Simulation summary

amorphous InGaZnO4 with a low mass density of 4.75 g cm⁻³, In atom (with a share of the trapped electrons; neighbours O at 2.13, 2.13 and 2.22 Å; nearest metal Zn at 2.64 Å; 1.95 Å from the defect) at an O vacancy holding one H (charge -1; as H on metal; the missing O was bonded to 1 In, 1 Ga and 1 Zn; nearest metals In at 2.0 Å, Zn at 2.0 Å, Ga at 2.0 Å, Ga at 3.0 Å and Zn at 3.7 Å) by r²SCAN (remark: such values missed their lab check, which had only other elements; a learned potential made the glass; it may ionize in a larger cell; metals trap two of the electrons, and in HSE06 such forms are almost never as stable as charge +1) -> ¹¹⁵In quadrupole coupling C_Q (eQV_zz/h) -289 MHz, quadrupolar asymmetry parameter ηQ 0.42